{"formula": "amorphous oxide with a metal composition of In:Ga:Zn = 4:1:1", "case": "Zn atom (neighbours O at 1.82, 1.90 and 1.92 Å; nearest metal In at 3.01 Å; 2.4 Å from the defect) at an O vacancy (charge +2; the missing O was bonded to 2 In and 1 Zn; nearest metals In at 2.3 Å, Zn at 2.4 Å, In at 2.6 Å, Zn at 2.9 Å and In at 3.1 Å)", "xc": "LAK on r²SCAN geometries", "remark": "such values missed their lab check; a learned potential made the glass", "zinc-67 quadrupolar coupling C_Q [MHz]": 53.2, "quadrupolar asymmetry parameter η_Q": 0.42}